{"compound": "amorphous Al2O3 with 7.2 OH per nm²", "system": "inhibitor layer of 1,3-diisopropylimidazol-2-ylidene (bound by IiPr → IiPr*), 1.11 nm² cell", "method": "HSE06-D3(BJ)//r²SCAN+rVV10", "remark": "r2SCAN+rVV10 missed its lab check on layers' densities and losses; one more molecule would fit; one patch of a glass that a learned potential made; the slab has a lower form", "saturated surface coverage, with filling stopped when sites run out or the energy gain per further molecule is more than 0.5 eV below that of the first [molecules per nm²]": 0.9}
{"compound": "a-HfO2 with a surface OH coverage of 6.7 per nm²", "system": "inhibitor layer of acetic acid (bound by AcOH + OH* → C2H3O2* + H2O), A = 1.19 nm² per cell", "method": "r²SCAN+rVV10", "remark": "this method missed its lab check on layers' densities and losses; one patch of a glass that a learned potential made", "saturated surface coverage, with filling stopped when sites run out or the energy gain per further molecule is more than 1.0 eV below that of the first [molecules per nm²]": 6.7}
{"compound": "clean (111) facet of Pt", "system": "inhibitor layer of (dimethylamino)trimethylsilane (bound by SiMe3(NMe2) → SiC5H14N* + ½ H2), A = 1.67 nm² per cell", "method": "optB88-vdW//r²SCAN+rVV10", "remark": "r2SCAN+rVV10 missed its lab check on layers' densities and losses", "saturated surface coverage, with filling stopped when sites run out or the energy gain per further molecule is more than 0.8 eV below that of the first [molecules per nm²]": 1.8}
{"compound": "methylated amorphous SiO2 (a model of SiOCH), with 2.8 Si-CH3 and 1.4 OH per nm²", "system": "inhibitor layer of methoxytrimethylsilane (bound by SiMe3(OMe) + H* → SiC3H9* + CH4O), 1.45 nm² cell", "method": "ωB97M-V//r²SCAN+rVV10", "remark": "r2SCAN+rVV10 missed its lab check on layers' densities and losses; another form might fill its gaps; one patch of a glass that a learned potential made; the slab may have a lower form; this layer may not form", "saturated surface coverage, with filling stopped when sites run out or the energy gain per further molecule is more than 0.5 eV below that of the first [molecules per nm²]": 0.7}
{"compound": "clean C54-TiSi2(001) surface", "system": "inhibitor layer of trimethoxy(propyl)silane (bound by Si(nPr)(OMe)3 → SiC5H13O2* + CH3O*), A = 1.57 nm² per cell", "method": "RPBE//r²SCAN+rVV10", "remark": "r2SCAN+rVV10 missed its lab check on layers' densities and losses; sensitive to the site; the slab has a lower form", "saturated surface coverage, with filling stopped when sites run out or the energy gain per further molecule is more than 0.5 eV below that of the first [molecules per nm²]": 1.3}
{"compound": "bare Ru(0001)", "system": "inhibitor layer of butyl(dimethylamino)dimethylsilane (bound by SiMe2(nBu)(NMe2) → SiC8H20N* + ½ H2), 1.57 nm² cell", "method": "optB88-vdW//r²SCAN+rVV10", "remark": "r2SCAN+rVV10 missed its lab check on layers' densities and losses", "saturated surface coverage, with filling stopped when sites run out or the energy gain per further molecule is more than 1.4 eV below that of the first [molecules per nm²]": 1.9}
{"compound": "amorphous MoO3 with 4.1 OH per nm² (a model of molybdenum's native oxide)", "system": "inhibitor layer of butanal (bound by butanal → C4H8O*), 1.46 nm² cell", "method": "rev-vdW-DF2//r²SCAN+rVV10", "remark": "r2SCAN+rVV10 missed its lab check on layers' densities and losses; one patch of a glass that a learned potential made; some protons have moved; this layer may not form", "saturated surface coverage, with filling stopped when sites run out or the energy gain per further molecule is more than 0.5 eV below that of the first [molecules per nm²]": 4.8}
{"compound": "bare Mo(110)", "system": "inhibitor layer of acetylacetone (enol) (bound by Hacac → C5H7O2* + ½ H2), 1.54 nm² cell", "method": "RPBE//r²SCAN+rVV10", "remark": "r2SCAN+rVV10 missed its lab check on layers' densities and losses; this form may be reached only by further steps", "saturated surface coverage, with filling stopped when sites run out or the energy gain per further molecule is more than 2.0 eV below that of the first [molecules per nm²]": 2.6}
{"compound": "bare Cu(111)", "system": "inhibitor layer of thiophene (bound by thiophene → C4H3S* + ½ H2), 1.48 nm² cell", "method": "optB88-vdW//r²SCAN+rVV10", "remark": "r2SCAN+rVV10 missed its lab check on layers' densities and losses; the full layer is unfavourable at 200 °C and 100 Pa", "saturated surface coverage, with filling stopped when sites run out or the energy gain per further molecule is more than 0.5 eV below that of the first [molecules per nm²]": 4.7}
{"compound": "amorphous Si3N4 surface with 4.3 NH2 nm⁻² and 4.3 NH nm⁻²", "system": "inhibitor layer of benzenethiol (bound by PhSH + NH2* → C6H5S* + NH3), A = 1.16 nm² per cell", "method": "HSE06-D3(BJ)//r²SCAN+rVV10", "remark": "r2SCAN+rVV10 missed its lab check on layers' densities and losses; one patch of a glass that a learned potential made; the slab has a lower form; this layer may not form", "saturated surface coverage, with filling stopped when sites run out or the energy gain per further molecule is more than 0.6 eV below that of the first [molecules per nm²]": 3.4}
{"compound": "hydroxylated m-ZrO2(-111) surface (4.5 bridging OH/nm²)", "system": "inhibitor layer of bis(dimethylamino)dimethylsilane (bound by SiMe2(NMe2)2 + H* → SiC4H12N* + C2H7N), A = 1.33 nm² per cell", "method": "ωB97M-V//r²SCAN+rVV10", "remark": "r2SCAN+rVV10 missed its lab check on layers' densities and losses", "saturated surface coverage, with filling stopped when sites run out or the energy gain per further molecule is more than 0.5 eV below that of the first [molecules per nm²]": 2.3}
{"compound": "Cu2O(100) surface bearing 5.6 bridging OH groups per nm², representing the native oxide of copper", "system": "inhibitor layer of trimethoxy(propyl)silane (bound by Si(nPr)(OMe)3 + H* → SiC5H13O2* + CH4O), A = 1.43 nm² per cell", "method": "optB88-vdW//r²SCAN+rVV10", "remark": "r2SCAN+rVV10 missed its lab check on layers' densities and losses; this layer may not form", "saturated surface coverage, with filling stopped when sites run out or the energy gain per further molecule is more than 0.5 eV below that of the first [molecules per nm²]": 2.1}